Simulation summary

monoclinic ZrO2 [P2_1/c], Er_{Zr} | DD-RSH-CAM | closest erbium–oxygen distance, charge state +2: 2.18 angstrom | Er dopant offset from the lattice site at q = +2: 0.17 angstrom | closest erbium–oxygen distance, charge state +1: 2.18 angstrom | Er dopant offset from the lattice site at q = +1: 0.21 angstrom